First-principles data

Na4SiGeSO5 (space group Cm) by r2SCAN meta-GGA (remark: doubtful) -> orientationally averaged effective hole mass (harmonic average) 4.260 m_0
Ba₄Se₃S₅ (space group P1) by DFT (PBE) (remark: doubtful) -> orientationally averaged effective hole mass (harmonic average) 1.287 m_0
In₅GaSe₆ (space group Cm) by r2SCAN+D3(BJ) -> orientationally averaged effective hole mass (harmonic average) 0.230 m_0
chalcopyrite CdGeP2 (space group I-42d) by vdW-DF-cx -> orientationally averaged effective hole mass (harmonic average) 0.124 m_0
Ba₂SrPbHf₄O₁₂ (space group I4/mmm) by DFT (PBE) (remark: doubtful) -> orientationally averaged effective hole mass (harmonic average) 1.390 m_0
Pb₂TiSnO₆ (space group I4mm) by vdW-DF -> orientationally averaged effective hole mass (harmonic average) 0.801 m_0
ScInAlGaO₆ (space group R3) by r2SCAN meta-GGA (remark: doubtful) -> orientationally averaged effective hole mass (harmonic average) 1.563 m_0
Ga₂Te₂ClI (space group P2/m), nanosheet, layer count 1 by PBE+D3(BJ) -> orientationally averaged effective hole mass (harmonic average) 0.384 m_0
Cs₂Pd₂PtSe₄ (space group Fmmm) by r2SCAN meta-GGA (remark: doubtful) -> orientationally averaged effective hole mass (harmonic average) 2.840 m_0
AlSe (space group C2/m), sheet, 4 layers by r2SCAN+D4 -> orientationally averaged effective hole mass (harmonic average) 0.812 m_0
SnGe2Si7 (space group P1) by DFT (PBE) -> orientationally averaged effective hole mass (harmonic average) 0.183 m_0
Cd₂Mg₂S₃Te (space group Pm) by DFT (PBEsol) -> orientationally averaged effective hole mass (harmonic average) 0.453 m_0, Hill-averaged shear modulus G_H 15.48 GPa, E_Hill 42.25 GPa, maximum zone-centre phonon frequency ω_max of the modelled cell 363.9 cm^-1, Poisson's ratio ν_H in the Hill approximation 0.364, longitudinal wave speed c_L in a polycrystal 4.265 km s⁻¹
Sb₂SSeTe (space group P2₁/m), nanosheet, layer count 1 by r2SCAN+rVV10 -> orientationally averaged effective hole mass (harmonic average) 0.349 m_0
Tl3AsSe2S (space group Cm) by r2SCAN meta-GGA -> orientationally averaged effective hole mass (harmonic average) 0.446 m_0, energy of mixing ΔE_mix (reference states: Tl₃AsSe₃ and Tl₃AsS₃, both in space group R3m) 1.772 meV per atom
NaLiSeS (space group P3m1) by DFT (PBE) -> orientationally averaged effective hole mass (harmonic average) 1.347 m_0
Ge2NPO (space group Cc) by DFT (PBE) (remark: doubtful) -> orientationally averaged effective hole mass (harmonic average) 1.496 m_0
In3GaSe3S (space group Cm) by PBE+D3(BJ) -> orientationally averaged effective hole mass (harmonic average) 0.179 m_0
Mg₂ZnHgSeTe₃ (space group Aem2) by DFT (PBE) -> orientationally averaged effective hole mass (harmonic average) 0.223 m_0, energy of mixing ΔE_mix (reference states: Mg₂Hg₂SeTe₃ and Mg₂Zn₂SeTe₃, both in space group Pmm2) -3.097 meV per atom
InGa₂P₂As (space group Imm2) by PBE+D4 -> orientationally averaged effective hole mass (harmonic average) 0.097 m_0
HfZr₃Se₇S (space group C2) by GFN1-xTB (tight binding) -> orientationally averaged effective hole mass (harmonic average) 0.538 m_0, Hill-averaged shear modulus G_H 21.71 GPa, E_Hill 55.14 GPa, maximum zone-centre phonon frequency ω_max of the modelled cell 313.8 cm^-1, energy of mixing ΔE_mix (reference states: HfZr₃S₈ and HfZr₃Se₈, both in space group C222) -8.661 meV per atom, Poisson's ratio ν_H in the Hill approximation 0.270
Sb₂S₃ (space group R-3m), nanosheet, layer count 1 by r2SCAN+D4 -> orientationally averaged effective hole mass (harmonic average) 0.792 m_0
K5BaSrSb3 (space group I-4m2) by DFT (PBEsol) (remark: doubtful) -> orientationally averaged effective hole mass (harmonic average) 0.521 m_0
YLuAl2O6 (space group R32) by r2SCAN meta-GGA -> orientationally averaged effective hole mass (harmonic average) 0.931 m_0
SiAsPO₇ (space group P2₁) by DFT (PBEsol) -> orientationally averaged effective hole mass (harmonic average) 2.362 m_0, energy of mixing ΔE_mix (reference states: SiP₂O₇ and SiAs₂O₇, both in space group P21/c) 6.656 meV per atom